orthorhombic Y₄SiTe₃ in Cmmm was studied in r2SCAN+rVV10, where its real part of the relative permittivity at 633 nm equals 5.3 and its ε″(633 nm) equals 7.9.